1. Mo3RuC2N2 [P-3m1, No. 164]: MACE-MPA-0 (machine-learned potential) B_0 354 GPa
2. TiScN [P-6m2, No. 187]: DFT (PBEsol) B_0 133 GPa
3. Al4CuNi5 [P4/mmm, No. 123]: PET-OMat-S (machine-learned potential) B_0 161 GPa
4. In2CoPd [Fm-3m, No. 225]: MACE-MPA-0 (machine-learned potential) B_0 128 GPa
5. Rh5CoNb2 [I4/mmm, No. 139]: PET-OMat-S (machine-learned potential) B_0 227 GPa
6. BiYO2S [P3m1, No. 156]: MACE-MPA-0+D3(BJ) (machine-learned potential) B_0 115 GPa
7. MoHfN2 [P312, No. 149]: DFT (PBEsol) B_0 313 GPa
8. Ir4Ru [R-3m, No. 166]: DFT (PBEsol) B_0 381 GPa